[r2SCAN] hexagonal ScAl2 (P63/mmc): total solar absorptance of a smooth, flat surface = 40 %, −Re(ε)/Im(ε) at a wavelength of 250 nm = 0.49, R(250 nm) = 55 %, ΔR between polarizations at 250 nm = 1 points